DFT results

Within HSE, Pt_i in wurtzite gallium nitride (P63mc, no. 186) (charge +3, spin 1/2, about C1 symmetry, nucleus: Ga with 4 N at 1.82 to 2.09 Å and 1 Pt at 2.40 Å, 2.4 Å from the atom with the most spin) (remark: this charge is never the stable one; the isotropic part lacks core polarization) is found to have a principal value of A(⁶⁹Ga) closest to zero of -26.7 MHz, an intermediate-magnitude principal value of the ⁶⁹Ga hyperfine tensor of -30.5 MHz and a ⁶⁹Ga principal hyperfine coupling constant (largest in magnitude) of -31.3 MHz.
C on Si's site in β-Si3N4 (P63/m) (net spin 0 μB at charge -2 and 1 μB at charge -3) was studied in HSE (remark: one charge is never the lowest (negative U)), where its (2-/3-) thermodynamic transition level above the valence band edge equals 5.38 eV and its (2-/3-) thermodynamic transition level below the conduction band edge equals 0.39 eV.